DFT results

| Compound | System | Theory | Remark | Initial-state O 1s binding-energy shift (relative to its element's mean in the defect-free film) [eV] | Initial-state O 1s binding-energy shift (relative to the same atom without the defect) [eV] |
|---|---|---|---|---|---|
| amorphous oxide with a metal composition of In:Ga:Zn = 2:1:3 | O atom (neighbours Ga at 1.89 Å (which has 4 O), Zn at 1.96 Å (4 O), Zn at 2.07 Å (4 O), In at 2.38 Å (3 O); 3.18 Å from the defect) at an O vacancy (charge 0; the missing O was bonded to 2 In and 2 Zn; nearest metals In at 1.6 Å, Zn at 1.8 Å, In at 2.3 Å, Zn at 2.5 Å and Zn at 3.4 Å) | r²SCAN | not checked against measurements; a learned potential made the glass; with the core hole its sign may differ | 0.20 | -0.47 |
| Ga-Zn-O in the amorphous phase (Ga:Zn at. ratio 2:1) | O atom (bonded to 2 Ga and 1 Zn; 2.66 Å from the defect) at an O vacancy holding two H (charge 0; as two H on metals; the missing O was bonded to 2 Ga and 1 Zn; nearest metals Ga at 1.7 Å, Ga at 1.9 Å, Zn at 2.0 Å, Zn at 3.0 Å and Ga at 3.1 Å) | r²SCAN | not checked against measurements; a learned potential made the glass; with the core hole its sign may differ | -0.39 | -0.05 |
| In-Zn-O in the amorphous phase (In:Zn at. ratio 2:1) | O atom (bonded to 2 In and 2 Zn; 3.04 Å from the defect) at an O vacancy (charge +2; the missing O was bonded to 3 In; nearest metals In at 2.3 Å, In at 2.7 Å, In at 2.8 Å, Zn at 2.9 Å and Zn at 3.0 Å) | r²SCAN | not checked against measurements; a learned potential made the glass; includes a lasting rearrangement of the glass; without the cell's charged background, about 0.2 eV higher per unit of positive charge; with the core hole its sign may differ | 0.29 | 0.17 |
| amorphous oxide with a metal composition of In:Ga:Zn = 2:3:1 | O atom (bonded to 2 In and 1 Ga; 2.35 Å from the defect) at an O vacancy (charge 0; the missing O was bonded to 2 In, 1 Ga and 1 Zn; nearest metals Zn at 1.6 Å, Ga at 1.7 Å, In at 2.4 Å, In at 2.6 Å and In at 3.5 Å) | r²SCAN | not checked against measurements; a learned potential made the glass; with the core hole its sign may differ | 0.19 | 0.20 |
| a-InGaZnO4 (cooling rate 3 K/ps) | O atom (bonded to 1 In, 1 Ga and 2 Zn; to 2 In, 1 Ga and 1 Zn without the defect; 2.62 Å from the defect) at an O vacancy holding two H (charge 0; as two H on metals; the missing O was bonded to 2 In and 2 Zn; nearest metals In at 2.0 Å, Zn at 2.0 Å, Zn at 2.2 Å, In at 2.7 Å and Ga at 3.3 Å) | r²SCAN | not checked against measurements; a learned potential made the glass; with the core hole its sign may differ | -0.02 | -0.18 |
| amorphous In-Ga-Zn oxide (In:Ga:Zn = 2:1:1) | O atom (bonded to 2 In and 1 Ga; 3.63 Å from the defect) at an O vacancy with one H 3.7 Å away (charge -1; as H on metal; the missing O was bonded to 1 In, 1 Ga and 1 Zn; the metals nearest to the vacant site are In at 2.2 Å, In at 2.6 Å, Ga at 3.3 Å, Zn at 3.6 Å and Ga at 3.8 Å) | r²SCAN | not checked against measurements; a learned potential made the glass; it may ionize in a larger cell; metals trap two of the electrons, and in HSE06 such forms are almost never as stable as charge +1; includes a lasting rearrangement of the glass; without the cell's charged background, about 0.2 eV higher per unit of positive charge; with the core hole its sign may differ | -0.12 | 0.03 |
| In-Ga-O in the amorphous phase (In:Ga at. ratio 1:5) | O atom (bonded to 1 In and 2 Ga; 3.25 Å from the defect) at interstitial H (charge +1; as a hydroxyl; nearest metals Ga at 2.4 Å, In at 2.6 Å, Ga at 2.7 Å, Ga at 2.9 Å and Ga at 3.0 Å) | r²SCAN | not checked against measurements; a learned potential made the glass; without the cell's charged background, about 0.2 eV higher per unit of positive charge; with the core hole its sign may differ | 0.33 | 0.34 |
| In-Zn-O in the amorphous phase (In:Zn at. ratio 5:1) | O atom (bonded to 4 In; 3.46 Å from the defect) at an O vacancy (charge +2; the missing O was bonded to 3 In; nearest metals In at 2.3 Å, In at 2.5 Å, In at 2.8 Å, In at 3.2 Å and In at 3.2 Å) | r²SCAN | not checked against measurements; a learned potential made the glass; without the cell's charged background, about 0.2 eV higher per unit of positive charge; with the core hole its sign may differ | 0.26 | 0.07 |
| amorphous oxide with a metal composition of In:Ga:Zn = 3:2:1 | O atom (bonded to 3 In and 1 Ga; 2.66 Å from the defect) at an O vacancy holding one H (charge +1; as H on metal; the missing O was bonded to 3 In and 1 Ga; nearest metals In at 2.1 Å, In at 2.3 Å, In at 2.3 Å, Ga at 2.4 Å and Ga at 3.7 Å) | r²SCAN | not checked against measurements; a learned potential made the glass; without the cell's charged background, about 0.2 eV higher per unit of positive charge; with the core hole its sign may differ | 0.10 | 0.17 |
| amorphous In-Ga oxide (In:Ga = 1:2) | O atom (bonded to 3 Ga; 2.35 Å from the defect) at an O vacancy (charge 0; the missing O was bonded to 2 Ga; nearest metals Ga at 1.6 Å, Ga at 1.7 Å, Ga at 2.6 Å, In at 3.3 Å and In at 3.5 Å) | r²SCAN | not checked against measurements; a learned potential made the glass; with the core hole its sign may differ | -0.12 | 0.07 |
| In-Ga-O in the amorphous phase (In:Ga at. ratio 1:1) | O atom (bonded to 2 In and 1 Ga; 3.46 Å from the defect) at an O vacancy with one H 3.2 Å away (charge -1; as H on metal; the missing O was bonded to 3 In and 1 Ga; the metals nearest to the vacant site are Ga at 1.7 Å, In at 1.8 Å, In at 2.5 Å, Ga at 3.6 Å and Ga at 3.7 Å) | r²SCAN | not checked against measurements; a learned potential made the glass; metals trap two of the electrons, and in HSE06 such forms are almost never as stable as charge +1; without the cell's charged background, about 0.2 eV higher per unit of positive charge; with the core hole its sign may differ | -0.44 | -0.28 |
| In-Zn-O in the amorphous phase (In:Zn at. ratio 1:2) | O atom (bonded to 2 In and 1 Zn; to 3 In and 1 Zn without the defect; 2.91 Å from the defect) at interstitial H (charge +1; as a hydroxyl; nearest metals Zn at 2.5 Å, Zn at 2.5 Å, Zn at 2.7 Å, Zn at 2.7 Å and In at 2.8 Å) | r²SCAN | not checked against measurements; a learned potential made the glass; without the cell's charged background, about 0.2 eV higher per unit of positive charge; with the core hole its sign may differ | -0.15 | 0.01 |